Simulation summary

According to rev-vdW-DF2, C₆H₆(ads) on W(110) (periodic surface cell of 1.78 square nanometres) (remark: not checked against measurements) has an average E_ads at 0.6 adsorbates/nm², negative for exothermic adsorption of -2.60 eV, an average E_ads at 1.1 adsorbates/nm², negative for exothermic adsorption of -2.56 eV, an average E_ads at 1.7 adsorbates/nm², negative for exothermic adsorption of -2.50 eV, an average E_ads at 2.2 adsorbates/nm², negative for exothermic adsorption of -2.45 eV and an average E_ads at 2.8 adsorbates/nm², negative for exothermic adsorption of -1.95 eV.